DFT results

r2SCAN meta-GGA gives Ga2SrGeSiO8 (P21/c) a G-modulus of 32 GPa and a modulus of elasticity of 82 GPa.

r2SCAN meta-GGA gives YGeO3 (C2/m) an E_f of -2.79 eV per atom.

r2SCAN meta-GGA predicts that Y2Ba3P4 (I4/mmm) has a density of 4.44 g/cm³, an energy relative to competing phases of 199 meV atom⁻¹, an E_coh of 4.42 eV per atom and an electronic density of states at the Fermi level N(E_F) of 0.60 per eV per atom.

r²SCANh gives ZrY2PbO6 (R3) a volume per atom of 14.5 A^3/atom.

r2SCAN meta-GGA gives W2ReBe4B4 (I4/mmm) a K_0 of 259 GPa.

r2SCAN meta-GGA gives GaCo3 (P63/mmc) a volume per atom of 11.4 A^3/atom.

r2SCAN meta-GGA predicts that Al2Cu2O5 (Pna21) has an E_f of -2.07 eV per atom.

r2SCAN meta-GGA gives Ir3ReCe2 (P63/mmc) (spin-paired calculation) a volume per atom of 18.3 A^3/atom.

r²SCAN+U gives VCu2O3 (P-1) a volume per atom of 11.0 A^3/atom.

r2SCAN meta-GGA gives K3Ti2NH3OF15 (P1) a G-modulus of 6 GPa and a modulus of elasticity of 16 GPa.

r2SCAN meta-GGA gives AlSi2C2N (P63mc) a G-modulus of 170 GPa and a modulus of elasticity of 405 GPa.

r²SCAN+rVV10 gives PbCdNi2 (Fm-3m) a density of 11.65 g/cm³, an energy relative to competing phases of 185 meV atom⁻¹, an E_coh of 3.39 eV per atom and an electronic density of states at the Fermi level N(E_F) of 0.56 per eV per atom.

r2SCAN meta-GGA gives WBe3N4 (P63mc) a K_0 of 196 GPa.

r2SCAN meta-GGA predicts that Ir5BaB3 (P1) has an E_f of -0.29 eV per atom.

r²SCAN+rVV10 gives BiCu3O4 (P21/c) an E_f of -0.84 eV per atom.

r²SCAN+DMFT at 600 K with a fixed double counting predicts that Y2FeRu (I4/mmm) (double counting: fixed, bands: r2scan, kelvin: 600) has a magnetic-ion contribution to the states at the poorer edge of the DMFT gap (0 if there is no gap or a wide band sets it) of 0.00 %.

r²SCAN+rVV10 predicts that GdNbSiN4 (Cc) has a calculated E_gap of 2.36 eV.

r²SCAN+U gives VTiZrO6 (Pca21) an E_f of -3.20 eV per atom.

r²SCAN+U predicts that Ni3ZnO4 (P-3m1) has a maximum on-site magnetic moment of 1.67 μ_B, a volume magnetization μ_0M of 0.03 T and a min(E_non-FM) − E_FM of -104 meV per magnetic atom.

r2SCAN meta-GGA gives CsSi (I41/acd) an E_f of -0.15 eV per atom.

r2SCAN meta-GGA gives MnAu5 (P-3m1) a volume per atom of 17.3 A^3/atom.

r²SCAN+rVV10 predicts that ZrSi2S6 (P2/m) has a calculated E_gap of 1.27 eV.

GGA-PBEsol gives the (0001) surface of Mo3VMgN6 (P6322) a vacuum work function of 3.18 eV.

r²SCAN+rVV10 predicts that cubic Cs3Sb has a K_0 of 13 GPa.